Computed values

compound; space group; functional; E − E(P63/m) [meV/atom]
γ-silicon nitride; Fd3̄m, cubic; PBE+D3; 89.33
Ge₃N₄ (germanium nitride); I4̄3d, cubic; DFT (PBE); 61.46